Calculated properties

When the Y<sub>Al</sub>-N<sub>i</sub> complex in AlN (aluminum nitride) (charge 0, spin 1/2, about Cs symmetry, nucleus: N with 4 Al at 1.85 to 1.91 Å, 2.72 Å from the atom with the most spin, mean of 2 alike) is calculated with r2SCAN on HSE06 geometries (remark: in a test radical the isotropic part was over 25% off the all-electron value), the isotropic hyperfine parameter A<sub>iso</sub> of ¹⁴N is 2.18 MHz and the ¹⁴N dipolar HFCC A<sub>dip</sub> (A∥ = A<sub>iso</sub> + 2A_dip) is 0.86 MHz.